Calculated properties

[r2SCAN meta-GGA] tetragonal NdMn2Ge2 (space group I4/mmm): n(Ge 4p) per atom summed over filled states = 3.3, DOS-weighted average of E − E_F over occupied Ge 4p states = -3.11 eV
[r²SCAN+rVV10] C8H20Cl2CoN4O4 (space group P-1): n(N 2p) per atom summed over filled states = 3.3, barycentre of the filled part of the N 2p band referenced to the valence band edge E_v = -5.41 eV, n(H 1s) per atom summed over filled states = 0.6, barycentre of the filled part of the H 1s band referenced to the valence band edge E_v = -5.84 eV, n(Co 3d) per atom summed over filled states = 7.3, barycentre of the filled part of the Co 3d band referenced to the valence band edge E_v = -1.79 eV